1. trigonal ZrTiS3Se [P3m1, No. 156], Sb on the Zr site, 1/4 substitution: rev-vdW-DF2 (remark: doubtful) net spin moment of the cell 0.299 μB, largest spin moment on one atom 0.042 μB
2. AgInI4 [P2/m]: MACE-MPA-0+D3(BJ) (machine-learned potential) formation energy -0.71 eV/atom
3. orthorhombic InGaAs2 [Pmc2_1, No. 26]: PBE+D3 formation energy -0.29 eV/atom
4. rhombohedral AgCrS2 [R3m, No. 160]: PBEsol formation energy -0.47 eV/atom